Computed values

[HSE06 on r2SCAN geometries] a-InGaZnO4 at a low density of 5.24 g/cm³, O atom (bonded to 1 Ga and 2 Zn at 1.78 to 2.02 Å), defect-free, melt-quenched sample 8 (remark: such values missed their lab check; a learned potential made the glass): ¹⁷O quadrupole coupling constant (C_Q) = 3.97 MHz
[HSE06 on r2SCAN geometries] amorphous Ga2O3 (a-Ga2O3), O atom (bonded to 3 Ga; 2.47 Å from the defect) at an O vacancy (charge 0; the missing O was bonded to 3 Ga; nearest metals Ga at 1.6 Å, Ga at 1.6 Å, Ga at 3.0 Å, Ga at 3.1 Å and Ga at 3.8 Å) (remark: such values missed their lab check; a learned potential made the glass; the sign means little, as η is near 1): ¹⁷O quadrupole coupling constant (C_Q) = 5.33 MHz